Calculated properties

| crystal | case | functional | remark | Ga 2p3/2 core-level binding energy (CLBE, from the surface's pre-adsorption vacuum level, aligned to one measured peak) [eV] |
|---|---|---|---|---|
| bare (010)-oriented β-Ga2O3 surface | surface Ga atom (bonded to 3 O, and to Cl of the adsorbate; 0.1 Å below the adsorbate-free surface's top heavy atom; one of 2 alike) beside reacted MoO2Cl2 (split into ClMoO2 (on Ga and O) and Cl (on Ga)), adsorption density 0.73 nm⁻² | HSE06 ΔSCF on r²SCAN+rVV10 geometries | its lab check passed, but had no case like this; the surface is metastable, as it has a lower form; its calibration, in a metal, may not carry over; other products may be lower | 1123.87 |
| pristine GaN(10-10) | surface Ga atom (bonded to 3 N, and to O of the adsorbate; level with the adsorbate-free surface's top heavy atom) beside intact adsorbed N2O, adsorption density 1.01 nm⁻² | r²SCAN ΔSCF on r²SCAN+rVV10 geometries | its lab check passed, but had no case like this; its calibration, in a metal, may not carry over | 1121.98 |